Mg2BN2Cl (space group C2/c, no. 15) / hybrid DFT (HSE06) / average Cl-site bond length (2 nearest neighbors): 2.478 Å